Simulation summary

According to r2SCAN meta-GGA, Hf<sub>2</sub>WCo<sub>3</sub>AlGe<sub>2</sub> [Pm] (same cell size and shape as Ti<sub>2</sub>WCo<sub>3</sub>AlGe<sub>2</sub>) has an average DOS within approximately ±0.2 eV of the Fermi level of 0.527 states/eV per atom. According to DFT (PBEsol), V<sub>3</sub>Re<sub>4</sub>Si [Pmmm] (same cell size and shape as V<sub>3</sub>Mn<sub>4</sub>Si) has an average DOS within approximately ±0.2 eV of the Fermi level of 0.461 states/eV per atom. According to MS-PBEl, Co<sub>4</sub>CuSn<sub>5</sub> [P4/mmm] has an average DOS within approximately ±0.2 eV of the Fermi level of 0.485 states/eV per atom, a spin polarisation of the electronic states near the Fermi level of -22.18 % and a maximum local spin moment of 0.975 μB. According to r2SCAN meta-GGA, Pt2Ni [P-3m1] has an average DOS within approximately ±0.2 eV of the Fermi level of 0.753 states/eV per atom, an average band velocity magnitude at E<sub>F</sub> of 5.127 10⁵ m/s, a spin polarisation of the electronic states near the Fermi level of -45.68 % and a maximum local spin moment of 1.133 μB. At the DFT (PBEsol) level, PtAuO2 [P2/m] (-1% uniaxial strain along [001]) shows an average DOS within approximately ±0.2 eV of the Fermi level of 0.399 states/eV per atom, a strain energy E<sub>s</sub> of 0.695 meV/atom and an axial stress under uniaxial loading (tensile positive) of -1.348 GPa. According to SCAN, Mn<sub>2</sub>CoInN [P4/mmm] has an average DOS within approximately ±0.2 eV of the Fermi level of 0.493 states/eV per atom, a spin polarisation of the electronic states near the Fermi level of -44.76 % and a maximum local spin moment of 3.363 μB. According to r2SCAN meta-GGA, InTi<sub>3</sub>Bi<sub>5</sub> [P6/mmm] (remark: doubtful) has an average DOS within approximately ±0.2 eV of the Fermi level of 0.663 states/eV per atom. According to rev-vdW-DF2, Pt<sub>5</sub>PbP [P4/mmm] ((110) biaxial strain, ε<sub>∥</sub> = +2.4%, ε<sub>⊥</sub> = 0) has an average DOS within approximately ±0.2 eV of the Fermi level of 0.356 states/eV per atom. According to TM, Sc<sub>4</sub>RuIr [I422] (P = 4 GPa) has an average DOS within approximately ±0.2 eV of the Fermi level of 0.935 states/eV per atom. At the DFT (PBEsol) level, Sc<sub>2</sub>CuC<sub>2</sub> [C2/m] (uniaxial strain ∥ [001]: -2%) shows an average DOS within approximately ±0.2 eV of the Fermi level of 0.436 states/eV per atom, a strain energy E<sub>s</sub> of 1.319 meV/atom and an axial stress under uniaxial loading (tensile positive) of -1.714 GPa. According to r2SCAN meta-GGA, Mg<sub>4</sub>PdHg<sub>2</sub> [R-3m] has an average DOS within approximately ±0.2 eV of the Fermi level of 0.293 states/eV per atom, a Hill-averaged shear modulus G<sub>H</sub> of 24.36 GPa, a polycrystalline Young's modulus (Hill) of 64.39 GPa, a c<sub>11</sub> of 105.2 GPa, a c<sub>12</sub> of 45.84 GPa and a c<sub>13</sub> of 31.67 GPa. According to DFT (PBEsol), LaCuZn2Si [Imm2] (on the lattice of LaAuZn2Si) has an average DOS within approximately ±0.2 eV of the Fermi level of 0.388 states/eV per atom. According to DFT (PBEsol), BaBiN<sub>3</sub> [Pm-3m] has an average DOS within approximately ±0.2 eV of the Fermi level of 1.109 states/eV per atom, a Hill-averaged shear modulus G<sub>H</sub> of 33.67 GPa, a polycrystalline Young's modulus (Hill) of 90.51 GPa, a c<sub>11</sub> of 218.8 GPa, a c<sub>12</sub> of 35.53 GPa and a c<sub>44</sub> of 14.56 GPa. According to LAK, CrMo<sub>2</sub>SiN<sub>2</sub> [P4mm] has an average DOS within approximately ±0.2 eV of the Fermi level of 0.448 states/eV per atom. At the r2SCAN meta-GGA level, SrNiCu4 [P-6m2] (on the lattice of SrPdCu4) shows an average DOS within approximately ±0.2 eV of the Fermi level of 0.336 states/eV per atom. According to DFT (PBEsol), Ta<sub>8</sub>Ru [I4/mmm] (+3% equibiaxial strain in (100)) has an average DOS within approximately ±0.2 eV of the Fermi level of 0.982 states/eV per atom, a strain energy E<sub>s</sub> of 27.63 meV/atom and an average in-plane stress (tensile positive) of 8.548 GPa. According to DFT (PBEsol), Sc<sub>2</sub>Cr<sub>2</sub>CSi<sub>2</sub> [C2/m] (P = 8 GPa) has an average DOS within approximately ±0.2 eV of the Fermi level of 0.366 states/eV per atom. According to optB88-vdW, B2 WMo (-1% equibiaxial strain in (001)) has an average DOS within approximately ±0.2 eV of the Fermi level of 0.510 states/eV per atom, an average band velocity magnitude at E<sub>F</sub> of 6.389 10⁵ m/s, a strain energy E<sub>s</sub> of 5.216 meV/atom and an average in-plane stress (tensile positive) of -5.529 GPa. According to r2SCAN meta-GGA, Sc<sub>5</sub>AsTe<sub>4</sub> [Immm] has an average DOS within approximately ±0.2 eV of the Fermi level of 0.706 states/eV per atom. At the optB88-vdW level, NiCuAl<sub>2</sub> [P4/mmm] ((001) biaxial strain, ε<sub>∥</sub> = +2%, ε<sub>⊥</sub> = 0) shows an average DOS within approximately ±0.2 eV of the Fermi level of 0.246 states/eV per atom, an average band velocity magnitude at E<sub>F</sub> of 9.127 10⁵ m/s, a strain energy E<sub>s</sub> of 8.843 meV/atom and an average in-plane stress (tensile positive) of 5.432 GPa. At the r2SCAN meta-GGA level, Mo3Au5 [Cmmm] (on the lattice of Cr3Au5) (remark: doubtful: a control may not isolate what it is meant to, or may not be quite as described) shows an average DOS within approximately ±0.2 eV of the Fermi level of 0.555 states/eV per atom. According to r2SCAN meta-GGA, PtNi2In4 [R-3m] (+3% uniaxial strain along [0001]) has an average DOS within approximately ±0.2 eV of the Fermi level of 0.499 states/eV per atom, a strain energy E<sub>s</sub> of 2.038 meV/atom and an axial stress under uniaxial loading (tensile positive) of 1.107 GPa. According to PBEsol+SOC, HfPdFeGa [F-43m] (remark: not the ground state) has an average DOS within approximately ±0.2 eV of the Fermi level of 0.484 states/eV per atom, a maximum local spin moment of 1.024 μB and a maximum magnitude of the site-projected orbital moment of 0.025 μB. At the r2SCAN meta-GGA level, Au<sub>2</sub>InSb [P4/mmm] shows an average DOS within approximately ±0.2 eV of the Fermi level of 0.367 states/eV per atom and an average band velocity magnitude at E<sub>F</sub> of 10.93 10⁵ m/s.